Calculated properties

O on the Sb site (O(Sb)) in ordered AlSb0.125As0.875 in F-43m, no. 216 (ordered alloy) was studied in HSE06 (remark: this method missed its lab check), where its maximum stable charge state, q_max equals 1 e and its lowest value of q among the stable charge states equals -1 e. Within r²SCAN with HSE06 band edges, Ba on the Al site (Ba(Al)) in ordered In0.25Al0.75As in P-43m, no. 215 (ordered alloy) (remark: a further charge may be stable; this method missed its lab check) is found to have a maximum stable charge state, q_max of 0.00 e and a lowest value of q among the stable charge states of -1 e. Within r²SCAN with HSE06 band edges, Cl on the O site (Cl(O)) in cubic lanthanum sesquioxide in Ia-3, no. 206 (remark: a further charge may be stable; this method missed its lab check) is found to have a maximum stable charge state, q_max of 1 e and a lowest value of q among the stable charge states of 0.00 e. Within r²SCAN with HSE06 band edges, Zn at a substitutional site (Zn(Si)) in Si (elemental silicon) (remark: a charge may not be stable; a further charge may be stable) is found to have a maximum stable charge state, q_max of 0.00 e. Gd on the Be site (Gd(Be)) in wurtzite beryllium monoxide was studied in HSE06 (remark: the carriers may be the host's own; this method missed its lab check), where its maximum stable charge state, q_max equals 1 e. Ru at an interstitial site (Ru(i)) in ordered In0.5Al0.5P in P-4m2, no. 115 was studied in HSE06 (remark: a lower state may be missing; this method missed its lab check), where its maximum stable charge state, q_max equals 2 e. Within DD-RSH-CAM, Gd on the Mo site (Gd(Mo)) in rhombohedral moly disulfide (remark: this method missed its lab check) is found to have a maximum stable charge state, q_max of 0.00 e. Within HSE06, B on the Pb site (B(Pb)) in galena (lead monosulfide) (remark: this method missed its lab check) is found to have a maximum stable charge state, q_max of 1 e and a lowest value of q among the stable charge states of 0.00 e. Within DD-RSH-CAM, N at an interstitial site (N(i)) in InP (indium monophosphide) (remark: a lower state may be missing; a charge may not be stable; this method missed its lab check) is found to have a maximum stable charge state, q_max of 2 e. Within HSE06, As on the Al site (As(Al)) in ordered Ga0.5Al0.5Sb in P-4m2, no. 115 (ordered alloy) (remark: a charge may not be stable) is found to have a maximum stable charge state, q_max of 2 e. Within DD-RSH-CAM, Pb on the Hf site (Pb(Hf)) in ordered Hf0.5Zr0.5O2 in P2_1, no. 4 (ordered alloy) (remark: a further charge may be stable) is found to have a maximum stable charge state, q_max of 0.00 e and a lowest value of q among the stable charge states of -2 e. Within HSE06, Co at an interstitial site (Co(i)) in ordered AlSb0.75As0.25 in P-43m, no. 215 (ordered alloy) (remark: a lower state may be missing; this method missed its lab check) is found to have a maximum stable charge state, q_max of 1 e and a lowest value of q among the stable charge states of 0.00 e. Within HSE06, Cu at an interstitial site (Cu(i)) in Bi3 Sb1 Te6 in R-3m, no. 166 (ordered alloy) (remark: a lower state may be missing; this method missed its lab check) is found to have a maximum stable charge state, q_max of 1 e and a lowest value of q among the stable charge states of 0.00 e. Zn at an interstitial site (Zn(i)) in ordered Mg0.75Cd0.25Te in P-43m, no. 215 (ordered alloy) was studied in HSE06 (remark: a lower state may be missing; a further charge may be stable; this method missed its lab check), where its maximum stable charge state, q_max equals 2 e and its lowest value of q among the stable charge states equals 0.00 e. Si on the O site (Si(O)) in cubic scandium sesquioxide in Ia-3, no. 206 was studied in DD-RSH-CAM, where its maximum stable charge state, q_max equals 6 e and its lowest value of q among the stable charge states equals -2 e. Ni at an interstitial site (Ni(i)) in tellurobismuthite (dibismuth tritelluride) was studied in HSE06 (remark: a lower state may be missing; a charge may not be stable; a further charge may be stable; this method missed its lab check), where its maximum stable charge state, q_max equals 2 e. Vanadium on the Te site in paratellurite (tellurium(IV) oxide) was studied in r²SCAN with HSE06 band edges (remark: a further charge may be stable; this method missed its lab check), where its maximum stable charge state, q_max equals 1 e and its lowest value of q among the stable charge states equals -3 e. Mn on Ti's site in rhombohedral BaTiO3 in R3m was studied in HSE06 (remark: a charge may not be stable; this method missed its lab check), where its maximum stable charge state, q_max equals 3 e. F on S's site in Zn4SeS3 in P-43m (an ordered alloy) was studied in HSE06 (remark: this method missed its lab check), where its maximum stable charge state, q_max equals 1 e and its lowest value of q among the stable charge states equals -1 e. Within r²SCAN+rVV10 with HSE06 band edges, vanadium on the Mo site in 2H-molybdenum(IV) selenide (remark: a further charge may be stable; this method missed its lab check) is found to have a maximum stable charge state, q_max of 0.00 e and a lowest value of q among the stable charge states of -1 e. Pt at an interstitial site (Pt(i)) in magnesium aluminium oxide spinel was studied in HSE06 (remark: a lower state may be missing; the guest may have taken a host atom's site; a further charge may be stable; this method missed its lab check), where its maximum stable charge state, q_max equals 4 e and its lowest value of q among the stable charge states equals -2 e. Within DD-RSH-CAM, Pb on the Ti site (Pb(Ti)) in rutile titanium(IV) oxide in P4_2/mnm, no. 136 (remark: a further charge may be stable) is found to have a maximum stable charge state, q_max of 0.00 e and a lowest value of q among the stable charge states of -2 e. Within HSE06, Au at an interstitial site (Au(i)) in trigonal yttrium oxide fluoride (remark: a lower state may be missing; a charge may not be stable; the carriers may be the host's own; a further charge may be stable; this method missed its lab check) is found to have a maximum stable charge state, q_max of 4 e. Within DD-RSH-CAM, Ba on the In site (Ba(In)) in ordered In0.125Al0.875N in Cm, no. 8 (ordered alloy) (remark: this method missed its lab check) is found to have a maximum stable charge state, q_max of 3 e and a lowest value of q among the stable charge states of -1 e. Within HSE06, B on the As site (B(As)) in ordered AlSb0.5As0.5 in P-4m2, no. 115 (ordered alloy) (remark: a further charge may be stable) is found to have a maximum stable charge state, q_max of 0.00 e and a lowest value of q among the stable charge states of -2 e. Ce on Al's site in GaAl3P4 in P-43m (an ordered alloy) was studied in DD-RSH-CAM (remark: a charge may not be stable; not checked against measurements), where its maximum stable charge state, q_max equals 1 e and its lowest value of q among the stable charge states equals 0.00 e. Ba on Bi's site in rhombohedral Bi2Se3 in R-3m was studied in HSE06 (remark: a charge may not be stable; a further charge may be stable; this method missed its lab check), where its maximum stable charge state, q_max equals 1 e and its lowest value of q among the stable charge states equals -1 e. Within HSE06, Nb on the In site (Nb(In)) in ordered In0.75Al0.25As in P-43m, no. 215 (ordered alloy) (remark: a charge may not be stable) is found to have a maximum stable charge state, q_max of 2 e. Within HSE06, As on the Mg site (As(Mg)) in ordered Mg0.125Zn0.875Se in F-43m, no. 216 (ordered alloy) is found to have a maximum stable charge state, q_max of 2 e and a lowest value of q among the stable charge states of -1 e. Li on the Pb site (Li(Pb)) in rock-salt lead monoselenide in Fm-3m, no. 225 was studied in DD-RSH-CAM (remark: this method missed its lab check), where its maximum stable charge state, q_max equals 0.00 e and its lowest value of q among the stable charge states equals -1 e. Within r²SCAN+rVV10 with HSE06 band edges, Si on the Se site (Si(Se)) in ordered GeSe0.25S0.75 in P-1, no. 2 (ordered alloy) (remark: a further charge may be stable; a charge may not be stable) is found to have a maximum stable charge state, q_max of 4 e. Gd on the Zn site (Gd(Zn)) in ordered Mg0.5Zn0.5O in Pmc2_1, no. 26 (ordered alloy) was studied in DD-RSH-CAM (remark: a further charge may be stable; this method missed its lab check), where its maximum stable charge state, q_max equals 1 e and its lowest value of q among the stable charge states equals 0.00 e.